When Mg₃S₄Te₂Zn₃ (P3m1) is calculated with PBEsol, the elastic constant C44 is 11.37 GPa, the Poisson's ratio (Hill average) is 0.353, the longitudinal speed of sound in a polycrystal is 4.544 km/s, the transverse speed of sound in a polycrystal is 2.165 km/s and the elastic Debye temperature is 252.0 K. We ran PET-OMat-S (machine-learned potential) on Pb₄STe₃ (P4/mmm) (uniaxial strain ε = +2% along [001]) and found that its energy relative to the unstrained cell is 3.494 meV/atom and its uniaxial stress, positive in tension is 1.586 GPa. When LaPdGeN (P4/nmm) is calculated with r2SCAN, the density of states within about 0.2 eV of the Fermi level is 0.395 states/eV per atom. We ran SevenNet-0 (machine-learned potential) on Ca2ScTaO6 (Fm-3m) and found that its energy of formation is -3.13 eV/atom. When the cesium lithium aluminum hydride Cs₂LiAlH₆ (Fm3̄m) is calculated with r2SCAN, the energy of formation is -0.30 eV/atom. When WCo7 (Fm-3m) (+2% biaxial strain in the (001) plane) is calculated with LDA, the energy relative to the unstrained cell is 6.967 meV/atom and the mean in-plane stress, positive in tension is 5.569 GPa. When As₂K₃Na₆O₁₂Sb (I222) is calculated with SevenNet-0 (machine-learned potential), the shear modulus (Hill average) is 16.27 GPa, the Young's modulus (Hill average) is 42.34 GPa, the Poisson's ratio (Hill average) is 0.301, the longitudinal speed of sound in a polycrystal is 4.341 km/s, the transverse speed of sound in a polycrystal is 2.315 km/s and the elastic Debye temperature is 303.1 K. We ran PBEsol on the potassium silver gold arsenide K₃Ag₂AuAs₂ (P2₁/m) and found that its hole mass (harmonic mean over directions) is 0.408 m_e and its energy relative to the C2/m order is 3.768 meV/atom.